r²SCAN on r²SCAN+rVV10 geometries predicts that a surface Cu atom (bonded to 9 Cu, and to In of the adsorbate; level with the adsorbate-free surface's top heavy atom; one of 3 alike) beside reacted InMe3 (split into CH3In (on Cu) and 2 × CH3 (on Cu)) on clean (111) surface of copper (surface coverage 1.14 nm⁻²) (remark: other products may be lower) has a Q_Bader of Cu (ground state) of -0.13 e, a Bader charge of Cu with the core hole (hole charge included) of 0.37 e and a CLS_max − CLS_min for Cu 2p3/2 over like atoms (initial state) of 0.16 eV.